Simulation summary

Q: What does WC give for Sn substituting for In (site 5 of 5) in In5AlAs6 (space group Pm) (1 out of 10) (remark: doubtful: it includes the strain energy of another functional's geometry)?
A: The ΔE_sub is 0.70 eV.